Calculated properties

Mnᵢ⁰ in MnRbO₆I (P312, #149) (supercell of 27 atoms) was studied in r2SCAN, where its largest host-atom relaxation distance equals 0.540 Å.
Nᵢ⁰ in SnSc₂N (P6₃/mmc, #194) (supercell of 32 atoms) was studied in PBEsol, where its largest host-atom relaxation distance equals 0.393 Å.
Sᵢ⁰ in ULi₂S₃ (C2/m, #12) (supercell of 36 atoms) was studied in PBEsol, where its largest host-atom relaxation distance equals 0.738 Å.
Within r2SCAN, Alᵢ⁰ in AlGa₂InO₆ (R3̄, #148) (supercell of 40 atoms) is found to have a largest host-atom relaxation distance of 2.055 Å.
Bᵢ⁰ in VTa₃Hf₂C₆ (C2/m, #12) (supercell of 36 atoms) was studied in r2SCAN, where its largest host-atom relaxation distance equals 0.551 Å.
Within r2SCAN, Hᵢ⁰ in Sc₅Ge₃ (Fmmm, #69) (supercell of 32 atoms) is found to have a largest host-atom relaxation distance of 0.020 Å.
Within HSE06, Cuᵢ⁰ in monoclinic barium carbonate (P2₁/m, #11) (supercell of 40 atoms) is found to have a largest host-atom relaxation distance of 0.297 Å.
Within r2SCAN, Oᵢ⁰ in Zr₂MgN (R3m, #160) (supercell of 28 atoms) is found to have a largest host-atom relaxation distance of 0.054 Å.